Simulation summary

adsorbed Ti(CH3CH(CH3)O)(NH3) on the nitrogen/titanium-terminated (100) surface of TiN; rev-vdW-DF2; shortest interfacial Ti–N bond, adsorbate Ti to surface N: 1.90 Å; shortest adsorbate-surface Ti-Ti bond length: 2.88 Å; shortest interfacial O–Ti bond, adsorbate O to surface Ti: 2.17 Å; d_C–C of the adsorbed species: 1.52 Å; intra-adsorbate Ti–O bond length: 1.91 Å; intra-adsorbate C–O bond length: 1.43 Å